Simulation summary

Task: estimate the DFT-HSE06 result for the (10-10) surface of In2TeO6 (space group P321) (ending in 2 O over O, from the bulk band edges).
Answer: ionization potential 9.30 eV

Q: What does r2SCAN+rVV10 give for C9H11Cd2NO13 (100) (space group P-1) (terminated by H (out of H2O2) over half a layer of H, HO2 (out of H2O2) and 2 O, from the bulk band edges)?
A: The ionization potential is 6.85 eV.

Q: What does DFT-r2SCAN give for the (100) surface of C (space group Fd-3m) (ending in C over C, from the bulk band edges)?
A: The ionization potential is 6.03 eV.
In experiments on the (100) surface of C (Fd-3m), the ionisation energy is 5.33 eV (diamond, single crystal, (100) face, 2x1 reconstruction).

Task: estimate the r2SCAN+rVV10 result for the (101) surface of AgAlTeSe (space group I212121) (ending in Ag over Se, from the bulk band edges).
Answer: ionization potential 5.65 eV

Q: What does DFT-HSE06 give for ordered Mg0.5Hg0.25Cd0.25Se (101) (space group I-42m) (terminated by half a layer of Se over Mg, Se and Cd, from the bulk band edges)?
A: The ionization potential is 6.52 eV.

Task: estimate the DFT-HSE06 result for GeVTe6 (100) (space group C2/m) (terminated by 2 Te over 2 Te and Te, from the bulk band edges).
Answer: ionization potential 4.80 eV

Q: What does r2SCAN+U give for Ca2CrTaO6 (001) (space group P2_1/c) (terminated by Ca2O2 over 2 O, from the bulk band edges)?
A: The ionization potential is 3.73 eV.

Task: estimate the DFT-r2SCAN result for La2Mn2O3Se2 (101) (space group I4/mmm) (terminated by MnO over La, from the bulk band edges).
Answer: ionization potential 3.22 eV

Task: estimate the r2SCAN+rVV10 result for ordered CdGe0.5Si0.5As2 (110) (space group I-4) (terminated by As over CdGe, from the bulk band edges).
Answer: ionization potential 5.07 eV

Q: What does DFT-HSE06 give for ordered ZnSe0.8S0.2 (11-20) (space group R3m) (terminated by Zn5Se4S over Zn5Se4S, from the bulk band edges)?
A: The ionization potential is 6.29 eV.

Task: estimate the DFT-r2SCAN result for the (110) surface of LiSr3IrO6 (space group C2/c) (ending in O over LiSr, from the bulk band edges).
Answer: ionization potential 3.81 eV

Task: estimate the DFT-r2SCAN result for delafossite CuRhO2 (01-15) (space group R-3m) (terminated by half a layer of RhO2 over Cu, from the bulk band edges).
Answer: ionization potential 5.38 eV

Task: estimate the r2SCAN+rVV10 result for ordered Mg0.4Hg0.2Zn0.4Se (100) (space group I-4m2) (terminated by Mg2HgZn2Se5 over Mg2HgZn2Se5, from the bulk band edges).
Answer: ionization potential 5.78 eV

Q: What does DFT-HSE06 give for ScWN3 (11-20) (space group R3c) (terminated by half a layer of N over half a layer of N and N, from the bulk band edges)?
A: The ionization potential is 6.87 eV.

Task: estimate the DFT-HSE06 result for Sc6MoO12 (0001) (space group R-3) (terminated by 3 O over 3 O and 3 Sc, from the bulk band edges).
Answer: ionization potential 7.71 eV

Q: What does DFT-HSE06 give for C10H8O6Zn (111) (space group C2/c) (terminated by H (out of HC2) over H (out of H2C2), HC (out of ZnHCO3), H, H, HO, C, ZnO3 (out of ZnHCO3), HC2 (out of H2C2), 2 C (out of HC2) and HO2, from the bulk band edges)?
A: The ionization potential is 5.84 eV.

Task: estimate the r2SCAN+rVV10 result for the (0001) surface of InGeTe3 (space group P-31m) (ending in 3 Te over Ge, from the bulk band edges).
Answer: ionization potential 5.44 eV

Q: What does r2SCAN+rVV10 give for the (100) surface of Ga4Sb3As (space group P-43m) (ending in half a plane of SbAs over 2 Ga, from the bulk band edges)?
A: The ionization potential is 4.78 eV.

Task: estimate the DFT-r2SCAN result for LiBa2Cu3O6 (001) (space group Fmmm) (terminated by half a layer of Ba over 2 O, from the bulk band edges).
Answer: ionization potential 2.28 eV

Q: What does DFT-r2SCAN give for MgWO4 (22-1) (space group P2/c) (terminated by 0.5 O (out of MgWO4) over MgWO3.5 (out of MgWO4) and MgWO4, from the bulk band edges)?
A: The ionization potential is 8.42 eV.

Q: What does DFT-HSE06 give for the (201) surface of TlPrMo2O8 (space group P4/nnc) (ending in O (out of Mo2O2) over O, half a plane of Mo2O2, O, TlPrO2, O, O, Mo2O (out of Mo2O2) and O, from the bulk band edges) (remark: 4f levels left out)?
A: The ionization potential is 8.31 eV.

Task: estimate the DFT-HSE06 result for the (11-1) surface of SrCrF6 (space group C2/m) (ending in 2 F over SrCrF2, from the bulk band edges).
Answer: ionization potential 9.87 eV

Task: estimate the DFT-r2SCAN result for the (01-12) surface of Ca2YSbO6 (space group R-3) (ending in CaO over CaO, from the bulk band edges).
Answer: ionization potential 5.08 eV

Q: What does r2SCAN+U give for the (010) surface of Na2NiCrF7 (space group Imma) (ending in Na (out of NaNiF) over 2 F, from the bulk band edges)?
A: The ionization potential is 5.24 eV.

Q: What does DFT-r2SCAN give for the (001) surface of Bi3TaO7 (space group C2221) (ending in O over O and BiTa, from the bulk band edges)?
A: The ionization potential is 5.87 eV.

Task: estimate the DFT-HSE06 result for the (010) surface of NaCaAsO4 (space group Pnma) (ending in half a plane of Na over O, from the bulk band edges).
Answer: ionization potential 7.27 eV

Task: estimate the DFT-HSE06 result for Ba6ZrS8 (100) (space group Fm-3m) (terminated by S over Ba4S2, from the bulk band edges).
Answer: ionization potential 4.86 eV

Q: What does DFT-r2SCAN give for MgB4 (001) (space group Pnma) (terminated by 2 B over MgB2, from the bulk band edges)?
A: The ionization potential is 4.18 eV.

Q: What does DFT-r2SCAN give for PdP2O6 (010) (space group Pmna) (terminated by half a layer of Pd over 2 O, from the bulk band edges)?
A: The ionization potential is 7.29 eV.

Task: estimate the DFT-r2SCAN result for the (01-12) surface of Ba2MgC6O6N6 (space group R-3) (ending in O (out of CO) over Ba, C (out of CO) and N, from the bulk band edges).
Answer: ionization potential 6.44 eV

Task: estimate the r2SCAN+rVV10 result for K2ReOCl5 (011) (space group Pnma) (terminated by KCl over Cl and O, from the bulk band edges).
Answer: ionization potential 5.16 eV

Task: estimate the DFT-r2SCAN result for KBiP2S6 (100) (space group P2_1) (terminated by S over S, from the bulk band edges).
Answer: ionization potential 6.30 eV